## cubic ordered In₀.₂₅Al₀.₇₅P (P-43m), Y(In) center, alloy with ordered site occupancies
DD-RSH-CAM results
shortest Y–P separation, defect charge 0: 2.64 Å
magnitude of the Y displacement from its lattice site for defect charge 0: 0.02 Å

## cubic ordered Ga₀.₂₅Al₀.₇₅P (P-43m), Y(Ga) center, alloy with ordered site occupancies
HSE results
shortest Y–P separation, defect charge 0: 2.64 Å
magnitude of the Y displacement from its lattice site for defect charge 0: 0.03 Å